At the RPBE on rescaled r2SCAN geometries level, a free-standing 0.58 nm diameter [100] nanowire of PtAl2 (space group Fm-3m) (9 atoms per repeat, as Al6Pt3) shows a broadened density of states at the Fermi level (E_F in the band gap) of 0.0069 states/(eV atom).